First-principles data

[r²SCAN+D3(BJ)] MgIn5O8 (space group F-43m) (remark: doubtful: it includes the strain energy of another functional's geometry): E_form = -1.96 eV/atom
[MACE-MPA-0 (machine-learned potential)] Al5AsPSb3 (space group R3m): E_form = -0.26 eV/atom
[HSE06] CuGa2LaZn (space group I-4m2) (remark: doubtful: it includes the strain energy of another functional's geometry): E_form = -0.54 eV/atom
[r2SCAN] Ni3Si8Ti (space group R-3m): E_form = -0.33 eV/atom
[PET-OMat-S (machine-learned potential)] ZrScTi2Ni8Al4 (space group I4/mmm): E_form = -0.62 eV/atom
[rSCAN] AgFrLi2S2 (space group C2/m): E_form = -0.94 eV/atom
[MACE-MPA-0 (machine-learned potential)] NiTi3 (space group P6_3/mmc): E_form = -0.08 eV/atom
[HSE06+D3(BJ)] AgSeO3 (space group P21/m) (remark: doubtful: it includes the strain energy of another functional's geometry): E_form = -0.28 eV/atom
[PET-MAD-S 1.6 (machine-learned potential)] Sn3Mg2Se2Te3 (space group Immm): E_form = -0.64 eV/atom
[AM05] WPdSi (space group Pnma) (remark: doubtful: it includes the strain energy of another functional's geometry): E_form = -0.29 eV/atom
[r2SCAN] Re2WNi12 (space group I4/m): E_form = -0.04 eV/atom
[r2SCAN] IrOSc3 (space group R-3c): E_form = -1.82 eV/atom
[HSE06] AgAlCdS4Zn (space group I-4): E_form = -0.87 eV/atom
[HSE06] FeSSe (space group P2_1/c): E_form = -0.32 eV/atom
[r²SCAN+rVV10] BiCa2OSbSr2 (space group I4mm): E_form = -1.86 eV/atom
[PBEsol] Hf3Zr2Nb2N7 (space group R3m): E_form = -1.70 eV/atom
[r²SCAN+D3(BJ)-ATM] Ag6GeO8S (space group I4_1/amd): E_form = -0.87 eV/atom
[SevenNet-l3i5 (machine-learned potential)] Cd2Hg2Te5Zn (space group I-4m2): E_form = -0.35 eV/atom
[PBEsol] Al3Co3Ga (space group R-3m): E_form = -0.43 eV/atom
[r²SCAN-L] As3Mo2 (space group C2/m) (remark: doubtful: it includes the strain energy of another functional's geometry): E_form = -0.26 eV/atom
[PET-OMat-S (machine-learned potential)] HgSe4Zn3 (space group Pmn2_1): E_form = -0.57 eV/atom
[r2SCAN] Cs4RuO4 (space group I4/m) (remark: not the ground state): E_form = -1.36 eV/atom
[r²SCAN+SOC] Nb3Ru4Ta (space group P4/mmm) (remark: doubtful: it includes the strain energy of another functional's geometry): E_form = -0.29 eV/atom
[SevenNet-0 (machine-learned potential)] cadmium metastannate (space group R3c): E_form = -1.45 eV/atom